Computed values

compound & symmetry & system & theory & remark & surface energy γ [J m-2] & expt. \\
\hline
(112̄0) rhombohedral CoIr surface & No. 166 & film thickness 5.2 Å & MACE-MPA-0 (machine-learned potential) & - & 2.51 & - \\
(001) monoclinic Ni₂Co₃ surface & No. 12 & film thickness 3.9 Å & PET-OMat-S (machine-learned potential) & - & 2.61 & - \\
(112̄0) trigonal SnC surface & No. 156 & film thickness 7.1 Å & GGA-PBEsol & - & 0.95 & - \\
(100) alpha-cristobalite SiO₂ surface & - & film thickness 7.6 Å & GGA-PBEsol & - & 0.50 & SiO2 (amorphous, fused silica): mean surface energy = 0.3 J/m² (approximate, solid-vapour) \\
(100) orthorhombic NiPdGeSi surface & No. 31 & film thickness 3.4 Å & r²SCAN & doubtful: it includes the strain energy of another functional's geometry & 1.33 & - \\
cuprostibite (Cu₂Sb) & - & (001) surface, film thickness 18.4 Å & PBE+D3(BJ) & doubtful: it includes the strain energy of another functional's geometry & 1.14 & - \\
(110) 3C-GaP surface & - & film thickness 11.7 Å & GGA-PBEsol & doubtful: it includes the strain energy of another functional's geometry & 0.91 & surface energy = 1.9 J/m² (zinc-blende, (110) face) \\
(010) β-Ga₂Se₃ surface & No. 9 & film thickness 5.8 Å & GGA-PBE & doubtful: it includes the strain energy of another functional's geometry & 0.33 & - \\
MgZnO2 & R-3m & (11-20) surface, 4.6 Å film & GGA-PBE & - & 1.82 & - \\
(010) monoclinic ordered GeSe₀.₅Te₀.₅ surface & No. 8 & film thickness 6.1 Å & LDA & doubtful: it includes the strain energy of another functional's geometry & 0.51 & - \\
(100) orthorhombic Ga₃PSb₂ surface & No. 44 & film thickness 6.2 Å & r²SCAN & - & 0.64 & - \\
(101̄1) rhombohedral AlGaO₃ surface & No. 148 & film thickness 4.0 Å & optB88-vdW & doubtful: it includes the strain energy of another functional's geometry & 1.40 & - \\